Calculated properties

Fe9C (P63mc) | r2SCAN with spin-orbit coupling, self-consistent | MAE per unit volume K in r2SCAN with self-consistent spin-orbit coupling: 0.98 MJ/m³ | MCA energy per magnetic atom calculated self-consistently with r²SCAN: 0.077 meV
FeCo7 intermetallic (P-6m2, #187) | r2SCAN with spin-orbit coupling, self-consistent | MAE per unit volume K in r2SCAN with self-consistent spin-orbit coupling: -2.72 MJ/m³ | MCA energy per magnetic atom calculated self-consistently with r²SCAN: -0.184 meV
Fe3Pd2Pt intermetallic (P4/mmm, #123) | r2SCAN with spin-orbit coupling, self-consistent | MAE per unit volume K in r2SCAN with self-consistent spin-orbit coupling: 3.45 MJ/m³ | MCA energy per magnetic atom calculated self-consistently with r²SCAN: 0.593 meV
iron telluride (FeTe) (P6_3/mmc, #194) | r2SCAN with spin-orbit coupling, self-consistent | MAE per unit volume K in r2SCAN with self-consistent spin-orbit coupling: 0.94 MJ/m³ | MCA energy per magnetic atom calculated self-consistently with r²SCAN: 0.247 meV
FeNi2 intermetallic (Immm, #71) | r2SCAN with spin-orbit coupling, self-consistent | MAE per unit volume K in r2SCAN with self-consistent spin-orbit coupling: 0.85 MJ/m³ | MCA energy per magnetic atom calculated self-consistently with r²SCAN: 0.058 meV
Bi2Cr4V3Te6 (P-3m1) | r2SCAN with spin-orbit coupling, self-consistent | MAE per unit volume K in r2SCAN with self-consistent spin-orbit coupling: 0.88 MJ/m³ | MCA energy per magnetic atom calculated self-consistently with r²SCAN: 0.276 meV
Mn4Os2Zn2C (P4/mmm) | r2SCAN with spin-orbit coupling, self-consistent | MAE per unit volume K in r2SCAN with self-consistent spin-orbit coupling: -21.62 MJ/m³ | MCA energy per magnetic atom calculated self-consistently with r²SCAN: -3.896 meV
Mn4BiAs2 (manganese bismuth arsenide) (P6_3/mmc, #194) | r2SCAN with spin-orbit coupling, self-consistent | MAE per unit volume K in r2SCAN with self-consistent spin-orbit coupling: -8.32 MJ/m³ | MCA energy per magnetic atom calculated self-consistently with r²SCAN: -1.823 meV